Calculated properties

PBEsol predicts that a neutral vacancy on the Ba sublattice (VBa) (12-fold site) in tetragonal barium ruthenium oxide Ba3Ru2O7 (I4/mmm, #139) (24-atom simulation cell) has a near-Fermi-level density of states (DOS, window half-width ≈ 0.4 eV) of 0.555 states/eV per atom, a spin polarization P close to the Fermi level of 16.17 % and a maximum local spin moment of 0.788 μB.
r2SCAN gives the (100) surface plane of monoclinic magnesium hafnium tantalum nitride Mg3Hf2TaN6 (C2/m, #12) (13.3 Å thin film) a vacuum work function of 2.13 eV.
MS2 predicts that the (100) surface of ramsdellite TiO2 (Pnma) (18.8 Å film) has a calculated Eg of 3.02 eV. Measurements on bulk TiO2 (phase not stated) find a band gap of 3.2 eV.
r2SCAN gives a neutral Ru-on-Ta antisite defect (RuTa) in monoclinic intermetallic TaRu5 (C2/c, #15) (Ru-rich environment, 36 atoms per supercell) an E_form of 0.38 eV.